DFT results

1. clean Si(100)-p(2×2) with buckled dimers, surface Si atom (bonded to 3 Si, and to Hf of the adsorbate; 0.3 Å below the adsorbate-free surface's top heavy atom) beside the adsorbed product of the step HfCp(NMe2)3 → Hf(C5H5)(NMe2)2* + NMe2*, at a coverage of 0.85/nm²: r²SCAN+rVV10 (remark: the product may have lower forms) smallest bonded Si–Si distance 2.34 Å, longest Si-Si bond distance 2.39 Å, Si–Hf bond length to the adsorbate 2.64 Å